First-principles data

Task: estimate the r²SCAN result for LaAu2AlGe (P4/nmm, tetragonal).
Answer: Vzz at the La nucleus 4.63 ×10²¹ V/m², electric field gradient asymmetry η at the lanthanum nucleus 0.00, absolute value of eQV_zz/h at the lanthanum nucleus 23.1 MHz, highest pure quadrupole resonance frequency of lanthanum 4.94 MHz, Vzz at the Al nucleus -0.89 ×10²¹ V/m² and electric field gradient asymmetry η at the aluminum nucleus 0.00